DFT results

Compound; Symmetry; Method; Mean Br-site bond distance (CN = 6) [angstrom]
K5AuBr4; C2/m; DFT-r2SCAN; 3.305
RbK2TlBr4; P2/m; DFT-r2SCAN; 3.354